Simulation summary

trigonal Ca$_{10}$O$_{24}$P$_6$S (P$\bar{3}$) by TASK → excess of the minimum direct energy gap over E$_g$ (DFT, TASK functional) 0.00 eV
cubic Ho$_3$O$_6$Sc (Ia$\bar{3}$), window: 120 400 by r²SCAN (remark: with a line 80% as strong at 319 cm⁻¹) → wavenumber of the most intense Raman band in the 120–400 cm⁻¹ region 384 cm-1
rhombohedral BiLa$_3$O$_6$ (R$\bar{3}$) by r²SCAN → shear modulus μ 41 GPa, Young's modulus (Y) 110 GPa
HgBe3Te4 (P-43m) by r²SCAN → shear modulus μ 29 GPa, Young's modulus (Y) 74 GPa
orthorhombic MoSiZr (Pnma), (102) face by r²SCAN → E$_{surf}$ 2.56 J m⁻²
V5Te8 (C2/m) by r²SCAN → magnetic moment per atom 0.71 μB per atom
rhombohedral NaSbTe$_2$ (R$\bar{3}$m), (21$\bar{3}$4) face by r2SCAN+rVV10 → E$_{surf}$ 0.40 J m⁻²
monoclinic N$_2$O$_3$Zr$_8$ (C2/m) by r²SCAN → Allen-Dynes logarithmic average frequency ω$_{ln}$ calculated with the r2SCAN functional 23.2 meV, electron–phonon coupling constant times mean square phonon energy in r2SCAN 287 meV²
hexagonal AlN$_3$Y$_4$ (P6$_3$/mmc) by r²SCAN → bulk modulus B$_0$ 120 GPa
La4O4Se2S (Amm2) by r²SCAN → average volume per atom 20.7 Å3/atom
orthorhombic Cu$_2$Si$_3$Sr$_3$ (Amm2) by PBEsol with the coupling to phonons → γ 20.09 mJ/(mol K²)
monoclinic Cu$_2$HfTe$_3$ (C2/m) by r²SCAN → phononic thermal conductivity κ$_{ph}$ parallel to the crystallographic a axis at 300 K from the BTE at the r2SCAN level 2.10 W/(m·K), phonon thermal conductivity along b at 300 K from r²SCAN Boltzmann transport calculations 3.46 W/(m·K), lattice thermal conductivity along the c axis at 300 K (BTE, r2SCAN) 1.57 W/(m·K), cutoff MFP giving half of the total lattice thermal conductivity at 300 K by the BTE with the r2SCAN meta-GGA 54.1 nm, mean κ$_{lat}$ at 300 K with no phonon–isotope scattering (r2SCAN phonon BTE) 2.41 W/(m·K), proportion of heat-carrying phonon scattering due to four-phonon interactions in an r2SCAN BTE calculation at 300 K 7.7 %
cubic La$_3$NSn (Pm$\bar{3}$m) by isotropic Eliashberg theory in r2SCAN → r2SCAN-based critical temperature within the isotropic Migdal–Eliashberg formalism 1.8 K
trigonal InS$_3$Si (P$\bar{3}$1m), gap: HSE06, wavelength: 589, thickness: 500 by r2SCAN with independent particles and HSE06's gap, at 589 nm → index of refraction at λ = 589 nm (if hν is below the direct bandgap) 2.48, birefringence at 589 nm (if below the direct band gap) 0.332
Sc6NiTe2 (P-62m) by r2SCAN+rVV10 → enthalpy of formation -0.76 eV per atom
monoclinic GeLi$_2$O$_4$Zn (Pc) by r²SCAN → shear modulus μ 45 GPa, Young's modulus (Y) 117 GPa